InGaPSb (Pmm2) was studied in SevenNet-l3i5 (machine-learned potential), where its mixing enthalpy with respect to P-4m2 Ga2PSb and P-4m2 In2PSb equals -3.085 meV atom⁻¹.